| crystal | symmetry | theory | result |
|---|---|---|---|
| CaLa2YRh | P4/mmm | r2SCAN | unscreened intraband plasma energy 2.96 eV; lowest plasmon frequency 10.24 eV; plasmonic figure of merit −ε′/ε″ at 633 nm 0.26; solar absorptivity of the opaque material 43 %; T_vis of a 10 nm film 34 %; bandwidth of hyperbolic dispersion 0.00 eV |
| Ca2RhP | Amm2 | r2SCAN | unscreened intraband plasma energy 2.14 eV; minimum principal-axis bare plasma energy ħω_p,min 1.49 eV; lowest plasmon frequency 12.84 eV; solar absorptivity of the opaque material 58 %; T_vis of a 10 nm film 32 %; bandwidth of hyperbolic dispersion 0.00 eV |
| Sc2MgPd4Zn | R-3m | r2SCAN | unscreened intraband plasma energy 6.30 eV; lowest plasmon frequency 11.67 eV; plasmonic figure of merit −ε′/ε″ at 633 nm 0.33; solar absorptivity of the opaque material 33 %; T_vis of a 10 nm film 47 %; bandwidth of hyperbolic dispersion 0.00 eV |
| Sc2Au8Al | Immm | r2SCAN | unscreened intraband plasma energy 4.61 eV; minimum principal-axis bare plasma energy ħω_p,min 2.92 eV; lowest plasmon frequency 11.53 eV; plasmonic figure of merit −ε′/ε″ at 633 nm 0.22; solar absorptivity of the opaque material 37 %; T_vis of a 10 nm film 23 % |
| ErPtIn | P-62m | r2SCAN | unscreened intraband plasma energy 4.03 eV; minimum principal-axis bare plasma energy ħω_p,min 3.23 eV; lowest plasmon frequency 14.29 eV; solar absorptivity of the opaque material 45 %; T_vis of a 10 nm film 25 %; bandwidth of hyperbolic dispersion 0.00 eV |
| Ti5Mn2Ga | I4/mmm | r2SCAN | unscreened intraband plasma energy 2.38 eV; minimum principal-axis bare plasma energy ħω_p,min 2.16 eV; lowest plasmon frequency 16.17 eV; solar absorptivity of the opaque material 44 %; T_vis of a 10 nm film 17 %; bandwidth of hyperbolic dispersion 0.00 eV |
| LaRhCuAl5 | Imm2 | r2SCAN | unscreened intraband plasma energy 4.59 eV; minimum principal-axis bare plasma energy ħω_p,min 4.14 eV; lowest plasmon frequency 14.72 eV; plasmonic figure of merit −ε′/ε″ at 633 nm 0.00; solar absorptivity of the opaque material 40 %; T_vis of a 10 nm film 19 % |
| VRu3 | P63/mmc | r2SCAN | unscreened intraband plasma energy 5.59 eV; minimum principal-axis bare plasma energy ħω_p,min 4.89 eV; lowest plasmon frequency 10.81 eV; solar absorptivity of the opaque material 31 %; T_vis of a 10 nm film 7 %; bandwidth of hyperbolic dispersion 0.00 eV |
| Sr2Pt4AlSi3 | P-4m2 | r2SCAN | unscreened intraband plasma energy 4.48 eV; minimum principal-axis bare plasma energy ħω_p,min 2.82 eV; lowest plasmon frequency 15.39 eV; plasmonic figure of merit −ε′/ε″ at 633 nm 0.72; solar absorptivity of the opaque material 35 %; T_vis of a 10 nm film 39 % |
| BaCuF6 | R-3m | r2SCAN | unscreened intraband plasma energy 1.34 eV; minimum principal-axis bare plasma energy ħω_p,min 1.17 eV; lowest plasmon frequency 0.86 eV; transparency window width above the plasmon energy 0.26 eV; solar absorptivity of the opaque material 85 %; T_vis of a 10 nm film 79 % |
| V3Mo8 | C2/m | r2SCAN | unscreened intraband plasma energy 7.01 eV; minimum principal-axis bare plasma energy ħω_p,min 6.66 eV; lowest plasmon frequency 11.22 eV; plasmonic figure of merit −ε′/ε″ at 633 nm 0.01; solar absorptivity of the opaque material 34 %; T_vis of a 10 nm film 14 % |
| Mg7Rh | R-3m | r2SCAN | unscreened intraband plasma energy 6.02 eV; minimum principal-axis bare plasma energy ħω_p,min 5.68 eV; lowest plasmon frequency 11.62 eV; plasmonic figure of merit −ε′/ε″ at 633 nm 0.82; solar absorptivity of the opaque material 27 %; T_vis of a 10 nm film 22 % |
| MnCo4Zn2 | Cmmm | r2SCAN | unscreened intraband plasma energy 5.69 eV; lowest plasmon frequency 14.43 eV; plasmonic figure of merit −ε′/ε″ at 633 nm 0.33; solar absorptivity of the opaque material 35 %; T_vis of a 10 nm film 24 %; bandwidth of hyperbolic dispersion 0.00 eV |
| IrZn7 | Fm-3m | r2SCAN | unscreened intraband plasma energy 6.43 eV; lowest plasmon frequency 13.78 eV; plasmonic figure of merit −ε′/ε″ at 633 nm 0.34; solar absorptivity of the opaque material 34 %; T_vis of a 10 nm film 23 %; mean ε2 over 800–2500 nm (interband only, no Drude term) 29 |
| divanadium phosphide | P-62m | r2SCAN | unscreened intraband plasma energy 1.77 eV; minimum principal-axis bare plasma energy ħω_p,min 1.46 eV; lowest plasmon frequency 9.96 eV; plasmonic figure of merit −ε′/ε″ at 633 nm 0.29; solar absorptivity of the opaque material 37 %; T_vis of a 10 nm film 18 % |
| TaRh6In5 | Cmmm | r2SCAN | unscreened intraband plasma energy 3.90 eV; minimum principal-axis bare plasma energy ħω_p,min 2.43 eV; lowest plasmon frequency 14.40 eV; solar absorptivity of the opaque material 46 %; T_vis of a 10 nm film 20 %; bandwidth of hyperbolic dispersion 0.06 eV |
| Mg2Pd3Pt4 | C2/m | r2SCAN | unscreened intraband plasma energy 3.41 eV; minimum principal-axis bare plasma energy ħω_p,min 3.05 eV; plasmonic figure of merit −ε′/ε″ at 633 nm 0.39; solar absorptivity of the opaque material 34 %; T_vis of a 10 nm film 18 %; bandwidth of hyperbolic dispersion 0.00 eV |
| MgPtCuZn | F-43m | r2SCAN | unscreened intraband plasma energy 8.16 eV; lowest plasmon frequency 13.29 eV; plasmonic figure of merit −ε′/ε″ at 633 nm 3.4; solar absorptivity of the opaque material 20 %; T_vis of a 10 nm film 52 %; mean ε2 over 800–2500 nm (interband only, no Drude term) 29 |
| YPt2In7 | I4/mmm | r2SCAN | unscreened intraband plasma energy 5.53 eV; minimum principal-axis bare plasma energy ħω_p,min 4.34 eV; lowest plasmon frequency 12.51 eV; plasmonic figure of merit −ε′/ε″ at 633 nm 0.31; solar absorptivity of the opaque material 30 %; T_vis of a 10 nm film 21 % |
| HfZr3Pd4 | Pm | r2SCAN | unscreened intraband plasma energy 2.86 eV; minimum principal-axis bare plasma energy ħω_p,min 2.65 eV; lowest plasmon frequency 12.69 eV; plasmonic figure of merit −ε′/ε″ at 633 nm 0.12; solar absorptivity of the opaque material 44 %; T_vis of a 10 nm film 27 % |
| LaPd8Bi2 | Immm | r2SCAN | unscreened intraband plasma energy 3.25 eV; minimum principal-axis bare plasma energy ħω_p,min 2.30 eV; lowest plasmon frequency 10.70 eV; plasmonic figure of merit −ε′/ε″ at 633 nm 0.39; solar absorptivity of the opaque material 39 %; T_vis of a 10 nm film 28 % |
| LaRu2Al2B | P4/mmm | r2SCAN | unscreened intraband plasma energy 3.06 eV; minimum principal-axis bare plasma energy ħω_p,min 2.76 eV; lowest plasmon frequency 14.82 eV; solar absorptivity of the opaque material 51 %; T_vis of a 10 nm film 34 %; bandwidth of hyperbolic dispersion 0.00 eV |
| Sb4AsTe7 | P-3m1 | r2SCAN+rVV10 | unscreened intraband plasma energy 2.13 eV; minimum principal-axis bare plasma energy ħω_p,min 1.46 eV; lowest plasmon frequency 16.89 eV; plasmonic figure of merit −ε′/ε″ at 633 nm 0.38; solar absorptivity of the opaque material 28 %; T_vis of a 10 nm film 9 % |
| Zr4Ir3Pd | Pm | r2SCAN | unscreened intraband plasma energy 3.23 eV; minimum principal-axis bare plasma energy ħω_p,min 2.91 eV; lowest plasmon frequency 13.68 eV; solar absorptivity of the opaque material 45 %; T_vis of a 10 nm film 22 %; bandwidth of hyperbolic dispersion 0.00 eV |